First-principles data

Compound & Space group & Theory & Bulk modulus [GPa] \\
\hline
ZnAl$_6$As$_4$Se$_4$ & #113 & r²SCAN+rVV10 & 59 \\